First-principles data

[PBEsol] stannite SnZnAg₂S₄, substitutional platinum on the tin site (Pt_Sn), substitution level 1/4 (remark: doubtful): net magnetic moment of the simulation cell (spin only) = 0.355 Bohr magnetons, maximum atom-resolved spin moment = 0.041 Bohr magnetons
[BEEF-vdW] monoclinic FeZr₁₀Sb₅ in C2, monoclinic, neutral vacancy on the antimony sublattice (V_Sb) (next to 2 Fe and 8 Zr), supercell of 32 atoms (remark: doubtful): net magnetic moment of the simulation cell (spin only) = 2.424 Bohr magnetons
[r2SCAN] monoclinic Al₃Ga₄N₇ in Cm, monoclinic, neutral vacancy on the gallium sublattice (V_Ga) (site 4 of 4), supercell of 28 atoms: net magnetic moment of the simulation cell (spin only) = 3 Bohr magnetons, maximum atom-resolved spin moment = 0.588 Bohr magnetons
[r2SCAN+D3(BJ)-ATM] monoclinic Nb₂LuLaO₈ in P2, monoclinic, neutral vacancy on the niobium sublattice (V_Nb) (6-fold site), supercell of 24 atoms: net magnetic moment of the simulation cell (spin only) = 5 Bohr magnetons, maximum atom-resolved spin moment = 1.129 Bohr magnetons